α-cristobalite SiO2(101) surface with 4.9 single silanol groups per nm², C atom (in C2H6GaO3; bonded to 3 H and Ga) of the adsorbed product of the step O-GaMe2* + O3 → O-GaMe(CH2-OOOH)* (earlier: GaMe3 binds at O-H and loses Me as CH4), coverage = 0.61/nm2 | r2SCAN ΔSCF on r2SCAN+rVV10 geometries (remark: its lab check passed, but had no case like this; the product may have lower forms) | C 1s XPS binding energy referred to the vacuum level of the surface before adsorption and calibrated to a single measured peak: 289.44 eV